First-principles data

With r2SCAN, we obtain for Cl interstitial in an amorphous Ga-Zn mixed oxide (Ga:Zn = 1:5 by moles of metal) (charge -1, as a chloride ion, with Cl bonded to Zn at 2.35 Å, Zn at 2.47 Å) (remark: a learned potential made the glass) a highest harmonic wavenumber of the defect's atoms, with the host held of 242 cm-1 and a Bader charge of that Cl of -0.68 e. Calculations on substitutional Cl on the O site in amorphous In-Zn-O (In:Zn = 1:2) (charge +1, as a chloride ion, with Cl bonded to Zn at 2.33 Å, Zn at 2.55 Å, In at 2.63 Å) with r2SCAN (remark: a learned potential made the glass) yield a highest harmonic wavenumber of the defect's atoms, with the host held of 264 cm-1 and a Bader charge of that Cl of -0.66 e.